DFT results

Formula  Symmetry  Functional  Result  measured
hexagonal hafnium nitride HfN  P6$_3$/mmc, hexagonal  r2SCAN  shear elastic modulus 190 GPa; elastic modulus 464 GPa; Poisson's ratio (μ) 0.22; crystal density 13.7 g/cc; inverse volume compressibility 274 GPa; universal elastic anisotropy index 0.01  HfN (Fm-3m): Young's modulus 420 GPa (ceramic, 298 K, stoichiometric, porosity unknown); HfN (cubic, Fm-3m): Poisson's ratio 0.25, density 13.7 g/cm³ (approximate); HfN (rock salt, Fm-3m): shear modulus 174 GPa, bulk modulus 306 GPa
tetragonal intermetallic ScHf$_4$Zr$_4$  I4/mmm, tetragonal  r2SCAN  abs. cross section per particle volume (small sphere in water, 400–700 nm) 18 μm²/μm³; abs. cross section per particle volume (small sphere in water, 700–1350 nm) 5.1 μm²/μm³  -
monoclinic intermetallic Ni$_2$Pd$_8$Cu  C2/m, monoclinic  r2SCAN  N(E$_F$) 0.72 per eV per atom  -
orthorhombic Sr(OH)$_2$·H$_2$O  Pmc2$_1$, orthorhombic  r2SCAN+rVV10  density of states effective mass of holes 4.9 mₑ; effective valence band density of states (300 K) 2.7e+20 cm⁻³; energy separation ΔE to the next valence band 0.05 eV  -
trigonal BaCsF$_6$Sb  P3, trigonal  r2SCAN  effective mass of electrons 1.70 mₑ  -
tetragonal calcium thorium hydride CaThH$_4$  P4/mmm, tetragonal  r2SCAN  R(450 nm) 16 %; R(550 nm) 32 %; R(633 nm) 38 %; R(650 nm) 41 %  -
K2BaThSe4  P2/m  r2SCAN+rVV10  occupied Th 5f band center relative to the valence band maximum -0.81 eV; 4p-projected electron count per Se site in the occupied bands 5.0; occupied Se 4p band center relative to the valence band maximum -1.17 eV  -
monoclinic silver iridium fluoride Ag$_2$IrF$_8$  C2/m, monoclinic  r2SCAN+rVV10  heat of formation -1.5 eV atom⁻¹  -